compound & symmetry & method & result \\
\hline
cubic CrMn₃Ru₄ & Im3̄m & DFT (PBEsol) & elastic modulus C44 160.5 GPa; highest spin magnetic moment among all atomic sites 2.977 μ_B; ν (Hill average) 0.312; aggregate compressional wave velocity VP 6.265 km s⁻¹; polycrystalline shear wave velocity 3.276 km s⁻¹; Debye characteristic temperature from elastic data 466.8 K \\
Hg7Sn & Fm-3m & DFT-LDA & formation enthalpy 0.02 eV/atom \\
Zn4GeSe5 & I4 & HSEsol & me* 0.24 m_e \\
chalcopyrite AgAlTe₂ & - & PET-OMAD-S (machine-learned potential) & GH 16.34 GPa; E_VRH 43.96 GPa; elastic modulus C11 62.80 GPa; elastic modulus C12 40.75 GPa; elastic modulus C13 40.59 GPa; elastic modulus C33 58.30 GPa \\